Compound	Space group	System	Functional	Result
SnRu₆Hf₅	Immm, No. 71	neutral V_Hf defect (site 3 of 3), 24-atom cell, from the pure elements	DFT-r2SCAN	formation energy E_f 5.3 eV
Al₃Pt₂	P-3m1, No. 164	As_Pt defect, 1 in 18	vdW-DF3-opt1	ΔE_sub 3.2 eV